Computed values

thortveitite (Sc2Si2O7), tellurium-for-scandium substitution (Te_Sc), 1 in 8 by mTASK (remark: doubtful) => theoretical largest spacing between adjacent energy levels near the Fermi level 1.747 eV
MgSn2O3 [Pmmn] by TASK => theoretical largest spacing between adjacent energy levels near the Fermi level 2.060 eV, theoretical occupied-unoccupied gap 2.060 eV
SiO2 [P1] by GW (G0W0 from r2SCAN) => theoretical largest spacing between adjacent energy levels near the Fermi level 9.089 eV, theoretical occupied-unoccupied gap 9.089 eV; vs measured: SiO2 (hexagonal, P3121): band gap = 8.9 eV (direct)
Ba2GeTe2F2 [P-4m2], neutral F vacancy (site 1 of 2), 28-atom cell by r2SCAN+SOC => theoretical largest spacing between adjacent energy levels near the Fermi level 0.635 eV, theoretical occupied-unoccupied gap 0.000 eV
orthorhombic WMoSSe3 [Pmm2], neutral molybdenum on the selenium site (Mo_Se) (site 2 of 3), 48-atom cell by hybrid DFT (HSE06) => theoretical largest spacing between adjacent energy levels near the Fermi level 1.306 eV, theoretical occupied-unoccupied gap 1.306 eV, M_tot per cell 2 μB, maximum site-projected spin moment 1.991 μB
orthorhombic Al4CO4 [Cmc21], platinum-for-aluminum substitution (Pt_Al) (site 1 of 3), 1 in 24 by GW (G0W0 from HSE06) (remark: doubtful) => theoretical largest spacing between adjacent energy levels near the Fermi level 2.860 eV
rhombohedral CaB2SiO6 [R-3] by hybrid DFT (HSE06) => theoretical largest spacing between adjacent energy levels near the Fermi level 7.820 eV, theoretical occupied-unoccupied gap 7.820 eV
monoclinic Na2CoSnO4 [P2/m], bismuth-for-tin substitution (Bi_Sn), 1 in 4 by DFT (r2SCAN) => theoretical largest spacing between adjacent energy levels near the Fermi level 0.815 eV, theoretical occupied-unoccupied gap 0.215 eV
CdZn3SnO6 [R3m], neutral O vacancy (next to 1 Zn), 33-atom cell by AM05 => theoretical largest spacing between adjacent energy levels near the Fermi level 0.541 eV, theoretical occupied-unoccupied gap 0.541 eV
antifluorite Na2Se, neutral interstitial hydrogen atom (H_i), 24-atom cell by hybrid DFT (HSE06) => theoretical largest spacing between adjacent energy levels near the Fermi level 1.452 eV, theoretical occupied-unoccupied gap 1.452 eV, M_tot per cell 1 μB, maximum site-projected spin moment 0.221 μB
orthorhombic PbFe2HfO6 [Amm2] by PBEsol+U (remark: not the ground state) => theoretical largest spacing between adjacent energy levels near the Fermi level 1.089 eV, theoretical occupied-unoccupied gap 1.089 eV
monoclinic Ba2TeS4 [P21/m], selenium-for-sulfur substitution (Se_S) (site 1 of 3), 1 in 16 by DFT (LDA) => theoretical largest spacing between adjacent energy levels near the Fermi level 1.248 eV, theoretical occupied-unoccupied gap 1.248 eV
rhombohedral CdSbO3 [R3], neutral antimony vacancy (V_Sb) (site 1 of 2), 30-atom cell by hybrid DFT (HSE06) => theoretical largest spacing between adjacent energy levels near the Fermi level 0.227 eV, theoretical occupied-unoccupied gap 0.000 eV
orthorhombic Pb5CdSe3Te3 [Pmm2], antimony-for-lead substitution (Sb_Pb) (site 3 of 5), 1 in 10 by hybrid DFT (HSE06) => theoretical largest spacing between adjacent energy levels near the Fermi level 0.623 eV, theoretical occupied-unoccupied gap 0.000 eV
Tl2MoO4 [C2] by DD-PBE0 => theoretical largest spacing between adjacent energy levels near the Fermi level 4.728 eV, theoretical occupied-unoccupied gap 4.728 eV
chalcopyrite ZnGeAs2, tungsten-for-germanium substitution (W_Ge), 1 in 10 by r2SCAN+D3(BJ) => theoretical largest spacing between adjacent energy levels near the Fermi level 0.522 eV, theoretical occupied-unoccupied gap 0.522 eV; vs measured: undoped ZnGeAs2 (chalcopyrite, I-42d): band gap = 1.16 eV